Calculated properties

DFT-r2SCAN gives Zn₂TeSe (I4̄2d) a calculated band gap of 1.7 eV. In experiments on ZnSe0.5Te0.5 (alloy, F-43m), the band gap is 2.12 eV.
PET-OMat-S (machine-learned potential) gives SrLiP (P-6m2) a formation energy of -0.9 eV/atom.
DFT-r2SCAN predicts that WPt4 (I4/m) has a density of states within about 0.4 eV of the Fermi level of 0.784 states/eV per atom.
DFT-PBEsol predicts that Ga4AsPSb2 (R-3m) (2 + 2 superlattice) has a formation energy of 0.0 eV/atom.
DFT-PBEsol predicts that CoNiSi2 (P21/m) (4 + 4 superlattice) has a mean distance from Ni to its 10 nearest neighbours of 2.474 Å and a mean distance from Co to its 10 nearest neighbours of 2.470 Å.
mBEEF gives NbAgIrCu (Pmmm) a density of states within about 0.4 eV of the Fermi level of 0.759 states/eV per atom.
DFT-PBEsol gives MgTaAu₂ (P4/mmm) a formation energy of -0.3 eV/atom.
DFT-r2SCAN predicts that Ca₂Ni₃CuSiGe (P3m1) (1 + 1 superlattice) has a formation energy of -0.4 eV/atom.
DFT-PBEsol gives Pt2Co (I4/mmm) a density of states within about 0.4 eV of the Fermi level of 1.081 states/eV per atom, a spin polarisation near the Fermi level of -37.22 %, a largest spin moment on one atom of 1.949 μB and an orbital moment of the most magnetic element of 0.048 μB.
SevenNet-l3i5 (machine-learned potential) predicts that HfTiN (P2/m) has a formation energy of -1.2 eV/atom.
GLLB-SC gives MgCdZnHgSe₄ (Pmm2) (1 + 1 superlattice) a calculated band gap of 1.4 eV.
DFT (LDA) predicts that Cu₃Ag₃In₂ (R3̄m) (1 + 1 superlattice) (remark: doubtful: it includes the strain energy of another functional's geometry) has a formation energy of 0.1 eV/atom.
PET-MAD-S 1.6 (machine-learned potential) predicts that Cu₄Sn₂BiSb (P6̄m2) (1 + 1 superlattice) has a shear modulus (Hill average) of 32.63 GPa, a Young's modulus (Hill average) of 86.48 GPa, an elastic constant C11 of 124.4 GPa, an elastic constant C12 of 72.70 GPa, an elastic constant C13 of 53.41 GPa and an elastic constant C33 of 134.5 GPa.
DFT-PBEsol predicts that Hf₂NiCu₃Ga₂ (P3m1) has a volume of 15 Å³/atom.
DFT-r2SCAN predicts that TiGaRuIr (R-3m) (2 + 2 superlattice) has a volume of 14 Å³/atom.
DFT-r2SCAN predicts that 4H-GeC has a calculated band gap of 2.4 eV.